* ZrAu2 [I4/mmm, #139]: PET-OMat-S (machine-learned potential) formation enthalpy -0.62 eV per atom